Calculated properties

formula; space group; case; functional; IP [eV]
TlTaF₆; No. 225; (001) surface, 9.4 Å thick; HISS; 9.7
ordered In₀.₅Al₀.₅Se; No. 15; (001) surface, 9.8 Å thick; DFT (LDA); 5.2
zinc tetracyanoborate; No. 164; 2D slab, 2-layer slab; SCAN+rVV10; 10.1
Ga2NP; Pmc21; (110) surface, 12.1 Å film; r2SCAN+D3(BJ)-ATM; 5.5